| formula | space group | theory | remark | energy of mixing from ScMnGe and HfMnGe in the P-62m structure [meV/atom] |
|---|---|---|---|---|
| Ge3 Hf1 Mn3 Sc2 | Amm2, #38 | vdW-DF-cx | doubtful: it includes the strain energy of another functional's geometry | -2.554 |